Calculated properties

r2SCAN run on As1 Ho1 Pt1 (P63/mmc) finished: enthalpy of formation = -1.38 eV atom⁻¹
r2SCAN run on Pd1 Y1 Zn1 (Pnma) finished: enthalpy of formation = -0.77 eV atom⁻¹
r2SCAN run on CuCo4InS8 (F-43m) finished: enthalpy of formation = -0.55 eV atom⁻¹
r2SCAN+rVV10 run on O2 Sc1 Tl1 (Pmmn) finished: enthalpy of formation = -2.66 eV atom⁻¹
r2SCAN+U run on Cr1 Li1 Na1 O4 (Cmcm) finished: enthalpy of formation = -2.03 eV atom⁻¹
r2SCAN run on Ag3 Cd2 (Fdd2) finished: enthalpy of formation = -0.05 eV atom⁻¹
HSE06 run on Al4 Ga1 Sb5 (Imm2) finished: enthalpy of formation = -0.28 eV atom⁻¹
r2SCAN+rVV10 run on Cd1 Cu2 Se2 Si1 Te2 (Fmm2) finished: enthalpy of formation = -0.31 eV atom⁻¹
r2SCANh run on Ga2 Se1 Si1 (I-42d) finished: enthalpy of formation = -0.33 eV atom⁻¹
r2SCAN run on O7 Sr3 Zr2 (Cmcm) finished: enthalpy of formation = -3.48 eV atom⁻¹
HSE06 run on Ag1 Ga1 S3 Zn1 (Cm) finished: enthalpy of formation = -0.73 eV atom⁻¹
r2SCAN+rVV10 run on Se4 Sn1 Tl4 (P21/c) finished: enthalpy of formation = -0.49 eV atom⁻¹
r2SCAN run on Fe2 Ge2 Th1 (I4/mmm) finished: enthalpy of formation = -0.42 eV atom⁻¹
r2SCAN run on In1 Ni1 Zr1 (P-62c) finished: enthalpy of formation = -0.49 eV atom⁻¹
r2SCAN+rVV10 run on Bi1 In2 Se1 (I41/amd) finished: enthalpy of formation = -0.30 eV atom⁻¹
r2SCAN run on C5 Nb1 Zr4 (C2/m) finished: enthalpy of formation = -0.94 eV atom⁻¹